Q: What does r2SCAN ΔSCF give for substitutional silicon on the gallium site next to a missing oxygen atom in InGaZnO₄ (IGZO) in P2/m (Ga and Zn ordered in rows, charge +1, on the O site with 2 Ga at 1.88 to 2.15 Å and 2 Zn at 1.97 Å, atom: Ga with 4 O at 1.93 to 2.49 Å, 1.6 Å from the defect) (remark: such values missed their lab check, which had only other elements)?
A: The core-level Ga 2p binding-energy shift (relative to the perfect crystal) is -0.01 eV, the initial-state part of the Ga 2p shift (relative to the perfect crystal) is 0.54 eV and the final-state (screening) part of the Ga 2p shift (relative to the perfect crystal) is -0.55 eV.